DFT (PBEsol) run on CrSbSe (P213) finished: volume = 20.7 Å³/atom
DFT (PBEsol) run on Ba3NiS4 (R-3c) finished: volume = 27.3 Å³/atom